Simulation summary

crystal  space group  system  method  remark  specific surface energy [J/m2]
BaMgZn2Ga2  P-3m1  (11-20) surface, 8.8 Å film  LDA  doubtful: it includes the strain energy of another functional's geometry  0.88